DFT results

crystal	case	method	remark	result
clean Rh(111)	ordered monolayer of the alcohol C10H5F17O (R-OH → RO* + ½ H2, R = 1H,1H,2H,2H-perfluorodecyl)	rev-vdW-DF2	not checked against measurements; a small difference, which magnifies errors	grafting energy per additional molecule between grafting densities of 2.30 and 2.68 nm⁻² (negative = favourable) -1.5 eV; grafting energy per additional molecule between grafting densities of 2.68 and 3.22 nm⁻² (negative = favourable) -0.8 eV
clean Cu(100)	ordered monolayer of the carboxylic acid C12H25NO2 (R-COOH → RCOO* + ½ H2, R = 11-aminoundecyl)	r2SCAN+rVV10 on rev-vdW-DF2 geometries	not checked against measurements; a small difference, which magnifies errors	grafting energy per additional molecule between grafting densities of 3.94 and 4.51 nm⁻² (negative = favourable) -1.7 eV; grafting energy per additional molecule between grafting densities of 4.51 and 5.26 nm⁻² (negative = favourable) -2.7 eV